Calculated properties

Within CHGNet 0.3.0+D3(BJ) (machine-learned potential), bismuthinite (Bi2S3) ([001] axis strained uniaxially by -1%) is found to have an elastic strain energy of 0.162 meV/atom and a uniaxial tensile stress (negative in compression) of -0.221 GPa.